GGA-PBE run on CaAuP (P63/mmc) finished: calculated density = 6.99 g/cm^3, energy above the lowest-energy combination of other phases = -110 meV per atom, E_coh = 3.72 eV/atom, DOS(E_F) = 0.08 per eV per atom
r2SCAN+rVV10 run on rhombohedral HfZrO2S2 (R-3m) finished: calculated density = 6.10 g/cm^3, energy above the lowest-energy combination of other phases = 72 meV per atom, E_coh = 6.86 eV/atom
r2SCAN meta-GGA run on tetragonal Sr2MnPdO5 (P4/mmm) finished: calculated density = 6.12 g/cm^3, energy above the lowest-energy combination of other phases = 89 meV per atom, E_coh = 5.02 eV/atom, DOS(E_F) = 0.13 per eV per atom
r2SCAN meta-GGA run on orthorhombic LaIr2B (Cmcm) finished: calculated density = 13.32 g/cm^3, energy above the lowest-energy combination of other phases = 97 meV per atom, E_coh = 6.82 eV/atom, DOS(E_F) = 0.13 per eV per atom
r2SCAN meta-GGA run on Li2CoGe3 (P63/mmc) finished: calculated density = 5.36 g/cm^3, energy above the lowest-energy combination of other phases = 69 meV per atom, E_coh = 3.42 eV/atom, DOS(E_F) = 0.30 per eV per atom
r2SCAN+U run on monoclinic ZnFeGe2O6 (C2/c) finished: calculated density = 5.31 g/cm^3, energy above the lowest-energy combination of other phases = 26 meV per atom
r2SCAN meta-GGA run on CsMnAu4Ga3 (P1) finished: calculated density = 9.77 g/cm^3, energy above the lowest-energy combination of other phases = 36 meV per atom, E_coh = 3.20 eV/atom, DOS(E_F) = 0.28 per eV per atom
r2SCAN+D4 run on rhombohedral Bi2SeS2 (R3m) finished: calculated density = 6.83 g/cm^3, energy above the lowest-energy combination of other phases = 16 meV per atom
r2SCAN+rVV10 run on orthorhombic SrCu2SnSe4 (Ama2) finished: calculated density = 5.48 g/cm^3, E_coh = 3.89 eV/atom
r2SCAN meta-GGA run on orthorhombic Fe2MoO4 (Imm2) finished: calculated density = 5.86 g/cm^3, energy above the lowest-energy combination of other phases = 81 meV per atom, E_coh = 5.40 eV/atom
r2SCAN meta-GGA run on monoclinic Cs2Pb2S3 (C2) finished: calculated density = 4.52 g/cm^3, E_coh = 3.18 eV/atom
r2SCAN+D4 run on orthorhombic AuAsTe (Pca2_1) finished: calculated density = 8.45 g/cm^3